w-aluminum nitride, complex formed by Li at the Al position and Si at the Al position, charge 0, spin 1/2, about C1 symmetry, nucleus: Al with 4 N at 1.87 to 1.91 Å, 1.89 Å from the atom with the most spin, the lower in isotropic coupling's size of 2 such | HSE06 | ²⁷Al quadrupolar coupling constant: 5.49 MHz | η: 0.48 | local spin population from Voronoi analysis: -0.003 electrons | integrated s spin density inside the atomic PAW sphere: -0.003 electrons | p-orbital spin population in the atom's PAW sphere: -0.005 electrons | integrated d spin density inside the atomic PAW sphere: 0.003 electrons
α-aluminum oxide (R3̄c, No. 167), Be at the Al position, charge 0, spin 1/2, about C1 symmetry, nucleus: Al with 6 O at 1.82 to 1.97 Å, 1.87 Å from the atom with the most spin | PBEsol on HSE06 geometries | ²⁷Al quadrupolar coupling constant: -2.36 MHz | local spin population from Voronoi analysis: -0.004 electrons